Simulation summary

BEEF-vdW on rescaled rev-vdW-DF2 geometries gives Pt(111) with one top-layer Pt atom replaced by Nb (remark: the same calculation in rev-vdW-DF2 missed its lab check on pure metals) a substitutional formation energy E_form (Nb supplied by solid niobium, Pt removed to solid platinum) of -2.27 eV and a segregation energy relative to the equivalent site 4.6 Å below the surface (negative if this site is favored) of 1.01 eV.
r2SCAN+rVV10 on rescaled rev-vdW-DF2 geometries predicts that substitutional Rh at a top-layer Si site of the Si-terminated NbSi2(10-12) surface (Rh moves off-site on relaxation) (remark: the same calculation in rev-vdW-DF2 missed its lab check on pure metals; metastable, as the impurity lies lower away from the site) has a substitutional formation energy E_form (Rh supplied by solid rhodium, Si removed to solid silicon) of 1.15 eV and a segregation energy relative to the equivalent site 4.1 Å below the surface (negative if this site is favored) of -0.33 eV.
RPBE on rescaled rev-vdW-DF2 geometries predicts that Pt_Ti in Ti5Si3(0001) (Si/Ti-terminated, site depth 3.8 Å) (remark: the same calculation in rev-vdW-DF2 missed its lab check on pure metals) has a substitutional formation energy E_form (Pt supplied by solid platinum, Ti removed to solid titanium) of 0.08 eV.
rev-vdW-DF2 gives Ru(10-10) with one top-layer Ru atom replaced by Pd (remark: this method missed its lab check on pure metals) a substitutional formation energy E_form (Pd supplied by solid palladium, Ru removed to solid ruthenium) of -0.44 eV and a segregation energy relative to the equivalent site 4.6 Å below the surface (negative if this site is favored) of -0.88 eV.
BEEF-vdW on rescaled rev-vdW-DF2 geometries predicts that Ta in place of one Si atom 2.1 Å below the Sc-terminated ScSi(010) surface (axes c < a < b, Ta relaxes off the site) (remark: the same calculation in rev-vdW-DF2 missed its lab check on pure metals; a host atom moved far off its site) has a substitutional formation energy E_form (Ta supplied by solid tantalum, Si removed to solid silicon) of 3.26 eV.
r2SCAN+rVV10 on rescaled rev-vdW-DF2 geometries gives substitutional H at the Mo site 1.7 Å below the Si-terminated (10-11) surface of hexagonal MoSi2 (H at the vacancy edge, cost of creating the vacancy included) (remark: the same calculation in rev-vdW-DF2 missed its lab check on pure metals; metastable, as the impurity lies lower away from the site) an E_f(H_Mo) with μ_H = ½ E(H2, g) and μ_Mo from bulk Mo of 2.60 eV and a segregation energy relative to the equivalent site 4.6 Å below the surface (negative if this site is favored) of -1.12 eV.
BEEF-vdW on rescaled rev-vdW-DF2 geometries predicts that Mg in place of one Si atom in the top plane of the Si/Ti-terminated C54-TiSi2(131) surface (axes a < b < c, Mg relaxes off the site) (remark: the same calculation in rev-vdW-DF2 missed its lab check on pure metals) has a substitutional formation energy E_form (Mg supplied by solid magnesium, Si removed to solid silicon) of 0.67 eV and a segregation energy relative to the equivalent site 4.6 Å below the surface (negative if this site is favored) of -0.92 eV.
RPBE on rescaled rev-vdW-DF2 geometries predicts that one S_Ti substitutional defect at 2.2 Å depth under the TiN(100) surface (S moves off-site on relaxation) (remark: the same calculation in rev-vdW-DF2 missed its lab check on pure metals; run without spin, though it may be magnetic; metastable, as the impurity lies over 1 eV lower away from the site) has an E_f(S_Ti) referenced to H2S(g) − H2(g) and solid Ti of 7.77 eV and a segregation energy relative to the equivalent site 4.2 Å below the surface (negative if this site is favored) of 0.08 eV.
r2SCAN+rVV10 on rescaled rev-vdW-DF2 geometries gives Al/Ni-terminated NiAl(110) with one outermost Al atom replaced by Nb (remark: the same calculation in rev-vdW-DF2 missed its lab check on pure metals) a substitutional formation energy E_form (Nb supplied by solid niobium, Al removed to solid aluminum) of 1.41 eV and a segregation energy relative to the equivalent site 4.2 Å below the surface (negative if this site is favored) of -0.24 eV.
rev-vdW-DF2 predicts that one Ti atom occupying the Si lattice site 5.0 Å below the Si/Ti-terminated (210) face of TiSi (lattice parameters b < c < a) (remark: this method missed its lab check on pure metals) has a substitutional formation energy E_form (Ti supplied by solid titanium, Si removed to solid silicon) of 2.63 eV.
rev-vdW-DF2 predicts that substitutional Zr on one Si site 4.4 Å below the Si-terminated (112) surface of tetragonal WSi2 (remark: this method missed its lab check on pure metals) has a substitutional formation energy E_form (Zr supplied by solid zirconium, Si removed to solid silicon) of 1.31 eV.
rev-vdW-DF2 gives Nb in place of one Si atom 4.2 Å below the Si-terminated TaSi2(10-12) surface (remark: this method missed its lab check on pure metals) a substitutional formation energy E_form (Nb supplied by solid niobium, Si removed to solid silicon) of 1.84 eV.
RPBE on rescaled rev-vdW-DF2 geometries predicts that Ti(0001) with one top-layer Ti atom replaced by Cu (remark: the same calculation in rev-vdW-DF2 missed its lab check on pure metals; magnetic, but relaxed without spin) has a substitutional formation energy E_form (Cu supplied by solid copper, Ti removed to solid titanium) of -0.44 eV and a segregation energy relative to the equivalent site 4.5 Å below the surface (negative if this site is favored) of -0.53 eV.
rev-vdW-DF2 predicts that Ti in place of one Zr atom 4.6 Å below the Si-terminated ZrSi2(021) surface (axes c < a < b) (remark: this method missed its lab check on pure metals) has a substitutional formation energy E_form (Ti supplied by solid titanium, Zr removed to solid zirconium) of 0.55 eV.
rev-vdW-DF2 gives Hf substituting for one Ru atom in the top layer of the Al/Ru-terminated RuAl(110) surface (remark: this method missed its lab check on pure metals) a substitutional formation energy E_form (Hf supplied by solid hafnium, Ru removed to solid ruthenium) of -0.68 eV and a segregation energy relative to the equivalent site 4.2 Å below the surface (negative if this site is favored) of -0.89 eV.